Calculated properties

## InGaZnO<sub>4</sub> (amorphous, low density, 5.24 g/cm³), In atom (neighbours O at 2.06, 2.13, 2.20, 2.26, 2.30 and 2.32 Å; nearest metal Ga at 3.06 Å), non-defective cell, melt-quench realization 3
DFT-r2SCAN results
remark: not checked against measurements; a learned potential made the glass
initial-state In 1s core-level shift (CLS) from the mean In binding energy in the defect-free film: -0.54 eV